According to r²SCAN+rVV10, the etch step (*CH2)SiF(CH3)2 + HF(g) + NH3(g) → *CH3 + NH3(g) + SiF2(CH3)2(g) (HF breaking the last Si-C back bond, with NH3 as the proton's relay) on OH-terminated SiO2(101) (α-cristobalite, single silanols, 4.9 OH nm⁻²) (cell area 1.63 nm²) has a length of the new C-H bond in the product of 1.09 Å.